Compound & Symmetry & Case & Method & Remark & Result \\
\hline
yttrium aluminum silicide (Y2AlSi2) & Immm, orthorhombic & uniaxial strain ∥ [010]: +4.5%, transverse dimensions constant & PET-OMAD-S (machine-learned potential) & - & E(ε) − E(0) 16.80 meV/atom; σ (uniaxial, tension positive) 5.653 GPa \\
HgZnS2 & P3m1 & - & DFT (PBE) & doubtful & E_f -0.46 eV per atom \\